First-principles data

TiMoP (P-62m) / r²SCAN / bulk modulus: 219 GPa
LaMg6Zn6 (Immm) / r²SCAN / bulk modulus: 59 GPa
EuTl3 (P63/mmc) / r²SCAN / bulk modulus: 37 GPa
NaCeS2 (R-3m) / r²SCAN / bulk modulus: 42 GPa
Sn3GeS4 (Pm) / r²SCAN+rVV10 / bulk modulus: 32 GPa
Cu7Ag (Fm-3m) / r²SCAN / bulk modulus: 152 GPa
Cr6AlGe (Pm-3) / r²SCAN / bulk modulus: 88 GPa
LaIrZn11 (C2/m) / r²SCAN / bulk modulus: 99 GPa
Ag6InAl (P4/mmm) / r²SCAN / bulk modulus: 100 GPa
Sc4Ni7Ge6 (Im-3m) / r²SCAN / bulk modulus: 138 GPa
Sr(BF4)2 (C2/m) / r²SCAN / bulk modulus: 40 GPa
CaMgZn2Ga2 (P-3m1) / r²SCAN / bulk modulus: 59 GPa
La3Ni2Al3 (Cmcm) / r²SCAN / bulk modulus: 53 GPa
RbLaW2O8 (C2/m) / r²SCAN / bulk modulus: 93 GPa
SrMg2Au2Ge2 (R-3m) / r²SCAN / bulk modulus: 67 GPa
Ca2PtGa (R3m) / r²SCAN+rVV10 / bulk modulus: 32 GPa